Calculated properties

Within an optimally tuned hybrid (PBE-based), Tl5GaS4 [Pmmn] is found to have a short-range HFX fraction αSR (tuned) of 22.3 % and a spread of the Wannier function used for tuning of 5.80 Å².
A (131) slab of Mg₂VB₅ [Cmcm] was studied in DFT (r2SCAN), where its work function Φ equals 4.2 eV.
Within r²SCAN+rVV10, KScSnS₃ [P2₁/m] is found to have a calculated band gap Eg of 1.7 eV.
Within r²SCAN+rVV10, a (101̄) slab of V₂S₃ [P2₁/m] is found to have a χ (semilocal DFT) of 5.07 eV and a semi-local DFT ionization potential (IP) of 5.30 eV.
Within r²SCAN+U, CuVO₄ [P1̄] is found to have a net magnetization of 0.0 μB per atom.
Within DFT (r2SCAN), Sc₂Mo₃O₁₂ [Pbcn] is found to have a volume per atom of 18 Å³/atom.
Within hybrid DFT (HSE06), BeSi₄O₉ [Ccc2] is found to have a calculated Eg (direct) of 7.81 eV.
BaMg₂Ga₂N₄ [P4/m] was studied in r²SCAN+rVV10, where its mass density equals 5.31 g/cm3, its formation energy with respect to competing phases equals -27 meV per atom and its E_coh per atom equals 4.31 eV/atom.
Nb₂Te [P4/nmm] was studied in r²SCAN+D4, where its modulus of rigidity equals 33 GPa and its tensile modulus equals 84 GPa.
A (101̄0) slab of Zr₂GaC [P6₃/mmc] was studied in DFT (r2SCAN), where its E_ads(F) from r2SCAN equals -2.78 eV.
HgCdBe₂Te₄ [I4̄] was studied in DFT (r2SCAN), where its mass density equals 6.20 g/cm3, its formation energy with respect to competing phases equals 21 meV per atom and its E_coh per atom equals 2.68 eV/atom.
Within HSEsol, Mg7Cd8Zn16SnTe32 [P1] is found to have a heat of formation of -0.6 eV/atom.